Compound & Space group & Method & Magnetic moment [μB/atom] \\
\hline
tetragonal Fe5In & #123 & BLYP & 1.87 \\
tetragonal MnRu4Ge3 & #139 & WC & 0.00 \\